Computed values

ordered Mg0.4Cd0.6S0.4Se0.6 in Cm, monoclinic, (010)-oriented surface, 6.3 Å film by MACE-MPA-0+D3(BJ) (machine-learned potential) -> surface energy 0.6 J m⁻²
L12 NbRh3, (311)-oriented surface, 7.0 Å film by vdW-DF3-opt1 (remark: doubtful: it includes the strain energy of another functional's geometry) -> surface energy 3.1 J m⁻²